Calculated properties

Q: What does DFT-r2SCAN give for BaN2Zr [No. 129]?
A: The bulk modulus K is 108 GPa.